Formula  Space group  Method  Remark  Calculated band gap [eV]
rhombohedral MnNiSe₂  R-3m  PBE+SOC  doubtful  0.00